Within DD-PBE0 on HSE06 geometries, Se_N in wurtzite AlN (charge 0, spin 1/2, about Cs symmetry, nucleus: Al with 4 N at 1.90 to 1.92 Å and 1 Al at 2.64 Å, 2.64 Å from the atom with the most spin, mean of 2 alike) (remark: the isotropic part lacks core polarization) is found to have an isotropic hyperfine parameter a for ²⁷Al of 11.0 MHz and an axial part b of the aluminum-27 hyperfine interaction (A∥ = A_iso + 2b) of 9.17 MHz.
Pt_i in α-Al2O3 in R-3c (charge -1, spin 1/2, about C1 symmetry, nucleus: Al with 5 O at 1.84 to 1.94 Å, 2.29 Å from the atom with the most spin) was studied in HSE06 (remark: this charge is never the stable one; the isotropic part lacks core polarization), where its isotropic hyperfine parameter a for ²⁷Al equals 178 MHz and its axial part b of the aluminum-27 hyperfine interaction (A∥ = A_iso + 2b) equals 9.72 MHz.